Computed values

| formula | symmetry | system | theory | result |
|---|---|---|---|---|
| RuFeGa2 | P4/mmm | at 6 GPa | MACE-MPA-0 (machine-learned potential) | cell volume per atom 13.0 Å³/atom |
| scandium manganese aluminum carbide (Sc2Mn4Al3C3) | Cmcm, #63 | - | DFT-PBE | maximum site-projected spin moment 0.000 μB |